Calculated properties

At the RPBE//rev-vdW-DF2 level, the reaction tmm* → CH2C(CH)CH2* + H* on Ru(10-15) (tmm: trimethylenemethane) (remark: not checked against measurements) shows an energy of reaction with all species adsorbed separately of -0.06 eV.
According to optB88-vdW//rev-vdW-DF2, ZnCl* + H* → Zn* + HCl* on the Mo(110) surface (remark: this method puts whole depositions too far uphill) has an energy of reaction with all species adsorbed separately of 1.87 eV.